formula; symmetry; system; method; remark; maximum zone-center phonon frequency (no LO-TO splitting) [1/cm]
BaZnO2; P3121; -2% uniaxial strain along [1-100]; r²SCAN; without LO-TO splitting; 639
InNTi2; R-3m; -; GGA-PBEsol; without LO-TO splitting; 601
copper(I) tetrabromoaluminate; I-4; -; DFT-LDA; without LO-TO splitting; 386
CuLaS2; P3m1; pressurized to 2 GPa; GGA-PBEsol; without LO-TO splitting; 340